Crystal & Symmetry & Case & Functional & Result \\
\hline
TaCo2P2 & P-3m1 & As substituting for P, 1 in 12 & r²SCAN & a-axis length 3.601 Å; cell length c 5.831 Å; average distance from the dopant site to its 4 nearest neighbors 2.246 Å; volume change per atom 1.083 % \\
La4GaSn3 & Pmm2 & - & r²SCAN & a-axis length 4.402 Å; unit-cell parameter b 4.807 Å; cell length c 11.88 Å \\